Computed values

AlV4O8 (R3m) (element: Li) was studied in the filling of voids (a learned potential's choice of filling), where its lithium uptake in atoms per formula unit equals 1.
FeAsO3 (R-3) (element: Li) was studied in the filling of voids (a learned potential's choice of filling), where its lithium uptake in atoms per formula unit equals 1.
Within the filling of voids (r2SCAN), PdMo2O8 (Pnnm) (element: Li) is found to have a lithium uptake in atoms per formula unit of 2.
Ni2TiSi2O8 (Pc) (element: Li) was studied in the filling of voids (a learned potential's choice of filling), where its lithium uptake in atoms per formula unit equals 1.